Simulation summary

Ag₅Sc in No. 216 by r2SCAN → density of states within about 0.4 eV of the Fermi energy 0.539 states/eV per atom
(110) SnPb₃Se₃Te surface in No. 99, 6.3 Å thin film by PBEsol → CBM depth below vacuum 3.37 eV